crystal	space group	case	theory	result
LaLuAl2O6	P4/mmm	-	SevenNet-l3i5 (machine-learned potential)	polycrystalline shear modulus in the Voigt-Reuss-Hill approximation 111.5 GPa; Hill Young's modulus E_H 282.1 GPa; elastic constant C11 316.1 GPa; elastic constant C12 151.9 GPa; elastic constant C13 134.7 GPa; elastic constant C33 322.6 GPa
SnSiO4	Cmmm	on the lattice of SnGeO4	DFT-PBEsol	polycrystalline shear modulus in the Voigt-Reuss-Hill approximation 103.5 GPa; Hill Young's modulus E_H 255.7 GPa; Poisson's ratio from the Hill-averaged bulk and shear moduli 0.234; isotropic aggregate V_P 7.433 km s⁻¹; polycrystalline transverse sound velocity 4.377 km s⁻¹
Cs2SeBr6	Fm-3m	-	DFT-PBEsol	polycrystalline shear modulus in the Voigt-Reuss-Hill approximation 6.66 GPa; Hill Young's modulus E_H 16.77 GPa; elastic constant C11 18.17 GPa; elastic constant C12 8.34 GPa; elastic constant C44 8.16 GPa
tetragonal CrZrN2	#123	-	MACE-MPA-0 (machine-learned potential)	polycrystalline shear modulus in the Voigt-Reuss-Hill approximation 100.8 GPa; Hill Young's modulus E_H 261.9 GPa; elastic constant C11 372.1 GPa; elastic constant C12 170.7 GPa; elastic constant C13 115.1 GPa; elastic constant C33 413.4 GPa